gas-phase protolysis Rh(C2H4)2(acac) + HBr → Rh(C2H4)2Br + Hacac, Hacac: acetylacetone (enol), acac: acetylacetonate / ωB97X-D3(BJ) / Rh-Br bond length in the first product (bond formed by the reaction): 2.40 Å / Rh–Br Mayer bond order in the first product (new bond): 0.84 / Hirshfeld charge of Rh in the first product: 0.36 e / length of the newly formed H–O bond in the second product: 1.01 Å / Mayer bond order (MBO) of the newly formed H–O bond in the second product: 0.86
the gas-phase protolysis Rh(Me-amd)(CO)2 + HBr → RhBr(CO)2 + HMe-amd, HMe-amd: N,N'-dimethylacetamidine, Me-amd: N,N'-dimethylacetamidinate / ωB97X-D3(BJ) / Rh-Br bond length in the first product (bond formed by the reaction): 2.37 Å / Rh–Br Mayer bond order in the first product (new bond): 0.84 / Hirshfeld charge of Rh in the first product: 0.24 e / length of the newly formed H–N bond in the second product: 1.00 Å / Mayer bond order (MBO) of the newly formed H–N bond in the second product: 0.97